Within HSE06, Sr2CuMn3P4 (P-4m2) is found to have a magnetic moment per atom of 1.37 μB per atom.

Li6TiFe5O12 (C2) was studied in PBE+U, where its magnetic moment per atom equals 0.25 μB per atom.

Sr2AuSn (Amm2) was studied in HSEsol, where its minimum optical phonon frequency ω_min at the Γ point (imaginary modes negative) equals 44.09 1/cm.

Within HSE06, Nb2S2SeTe (Pm) (remark: doubtful: it includes the strain energy of another functional's geometry) is found to have an E_form of -0.97 eV atom⁻¹.

Within vdW-DF-C09, BaSrRh2O6 (P3m1) (+1.2% biaxial strain in the (0001) plane) is found to have a density of states N(E) averaged over approximately EF ± 0.2 eV of 0.580 states/eV per atom.

Within PBEsol+DMFT, Mn4C (Pm-3m) is found to have a largest persistent d-electron local moment in the paramagnet of 3.826 μ_B and a largest instantaneous d-shell moment m_inst of 3.934 μ_B.

Within PET-OMat-S (machine-learned potential), LaNiCu2 (R3m) is found to have an E_form of -0.22 eV atom⁻¹.

Ni5Ag3In4 (P3m1) (+3% uniaxial strain along [11-20]) was studied in r2SCAN, where its calculated E_gap equals 0.00 eV.

Within MACE-MPA-0+D3(BJ) (machine-learned potential), Hg2Be4S3Se3 (P3m1) is found to have a bulk modulus of 79 GPa.

Within r2SCAN, TiAl3Cu12 (Fmm2) is found to have a volume per atom of 12.2 Å³/atom.

RuWO5 (C2/c) was studied in LDA, where its magnetic moment per atom equals 0.00 μB per atom.

Pd2AuTl (P4_2/mmc) was studied in r2SCAN, where its density of states N(E) averaged over approximately EF ± 0.4 eV equals 0.350 states/eV per atom.

Within PBEsol, MgCdSTe (R3m) is found to have a volume per atom of 28.4 Å³/atom.

4H-Ge (P6_3/mmc) (+4.5% shear strain between [0001] and [11-20]) was studied in PBEsol0, where its calculated minimum direct energy gap equals 0.925 eV.

Within r2SCAN, Ag6BiAsO8 (R3) is found to have a unit-cell parameter a of 8.226 Å, a length of lattice vector c of 11.74 Å, a density of 7.671 g cm⁻³ and a mean nearest-neighbor separation of 2.020 Å.

Within SCAN+rVV10, TaTi3Bi2P2 (P3m1) is found to have a volume per atom of 18.5 Å³/atom.

Within r2SCAN, Ti4SnSiC2 (P-6m2) (-1% uniaxial strain along [11-20]) is found to have a unit-cell parameter a of 3.108 Å, a length of lattice vector c of 13.27 Å, a density of 5.452 g cm⁻³, a mean nearest-neighbor separation of 2.291 Å, a minimum first-shell coordination distance d_min of Sn of 2.946 Å and a maximum distance from Sn to its first-shell neighbors of 3.108 Å.

Within MACE-MPA-0 (machine-learned potential), Ta2NiAs (P2_1/m) (remark: without LO-TO splitting) is found to have a maximum zone-center phonon frequency (no LO-TO splitting) of 271 1/cm.

HfTiNbSn (P4mm) (-0.8% biaxial strain in the (001) plane) was studied in HSE06, where its calculated E_gap equals 0.00 eV.

Hf2CoAl3 (Cmmm) was studied in MACE-MPA-0 (machine-learned potential), where its bulk modulus equals 125 GPa.

Within r2SCAN, ScRh4Ga3 (R-3m) is found to have an E_form of -0.90 eV atom⁻¹.

Within r2SCAN, Nb2Mn (I4/mmm) is found to have a density of states N(E) averaged over approximately EF ± 0.2 eV of 0.479 states/eV per atom, a mean carrier speed at the Fermi energy of 6.005 10⁵ m/s, a Hill-averaged shear modulus GH of 74.58 GPa, an isotropic Young's modulus in the Voigt–Reuss–Hill (VRH) scheme of 199.9 GPa, a second-order elastic constant C11 of 344.5 GPa and a second-order elastic constant C12 of 146.6 GPa.

Within PET-OMat-S (machine-learned potential), Cd5Hg3S8 (P3m1) (P3m1 order with 25% unlike pairs) is found to have an E_form of -0.45 eV atom⁻¹.

Al2ZnSnN4 (Pm) was studied in HSE06, where its calculated minimum direct energy gap equals 2.086 eV and its directionally averaged hole effective mass (harmonic mean) equals 0.648 mₑ.